Calculated properties

We ran r2SCAN meta-GGA on Ge₂SnN₄ in R3m, rhombohedral and found that its electron effective mass is 0.13 m_e.
When CoSbS (cobalt antimony sulfide) in P2₁3, cubic is calculated with DFT (PBEsol), the electron effective mass is 6.34 m_e.
We ran DFT (PBE) on In₃AlGaP₅ in Cm, monoclinic and found that its electron effective mass is 0.08 m_e.
When Cs₄CaPbSn₂Br₁₂ in I4/mmm, tetragonal is calculated with DFT (PBE), the electron effective mass is 0.22 m_e.
We ran DFT (PBEsol) on ZnCd₄S₄Te in I4̄m2, tetragonal and found that its electron effective mass is 0.09 m_e.
We ran r²SCAN+rVV10 on a two-dimensional (2D) nanosheet of HfSSe in C2/m, monoclinic (3 ML) and found that its electron effective mass is 0.49 m_e.
When Ta₂AsPO₁₀ in C2, monoclinic is calculated with DFT (PBE) (remark: doubtful), the electron effective mass is 1.09 m_e.
We ran r²SCAN+D3(BJ) on CdCl₂ (cadmium chloride) in P4̄m2, tetragonal and found that its electron effective mass is 0.37 m_e.
We ran r2SCAN meta-GGA on HfSnGeSiO8 in C2 and found that its electron effective mass is 0.71 m_e.
We ran DFT-LDA on a sheet of WMoSSe3 in Cm (1 layer) (remark: doubtful) and found that its electron effective mass is 0.51 m_e.
When HfSnS₄ in Imma, orthorhombic is calculated with DFT (PBE), the electron effective mass is 0.19 m_e.
We ran DFT-LDA on a two-dimensional (2D) nanosheet of ZrSnSSe₃ in Cm, monoclinic (number of layers: 1) and found that its electron effective mass is 0.55 m_e.
We ran PBE+D3(BJ) on GaAlTe₂ in P3m1, trigonal and found that its electron effective mass is 0.35 m_e.
We ran DFT (PBEsol) on LaScTaNbO₈ in I4̄, tetragonal and found that its electron effective mass is 2.80 m_e.
We ran r2SCAN meta-GGA on K₄Na₄O₂I₃Cl in Amm2, orthorhombic and found that its electron effective mass is 0.37 m_e.
When ScGe₂SbS₅ in P3m1, trigonal is calculated with DFT-LDA (remark: doubtful), the electron effective mass is 0.70 m_e.
When WMoO₆ in Pmc2₁, orthorhombic is calculated with rev-vdW-DF2, the electron effective mass is 0.80 m_e.
We ran DFT-LDA on Ge₄STe₂Se in Pm, monoclinic (remark: doubtful: the gap is so narrow that the bands may be inverted) and found that its electron effective mass is 0.17 m_e.
When Ga₂Al₂Sb₃As in Pm, monoclinic is calculated with r2SCAN meta-GGA, the electron effective mass is 0.07 m_e.
When Sr₄TeS₃ in Pm3̄m, cubic is calculated with r2SCAN meta-GGA, the electron effective mass is 0.40 m_e.
We ran vdW-DF on Mg₉ZnCd₂O₁₂ in C2/m, monoclinic and found that its electron effective mass is 0.35 m_e.
We ran r2SCAN meta-GGA on GeBi₂Se₄ in R3m, rhombohedral and found that its electron effective mass is 0.52 m_e.
We ran DFT-LDA on ScBiSb₂Te₆ in Pm, monoclinic and found that its electron effective mass is 0.29 m_e.
We ran DFT-LDA on Si₂SeS₃ in Cm, monoclinic and found that its electron effective mass is 0.85 m_e.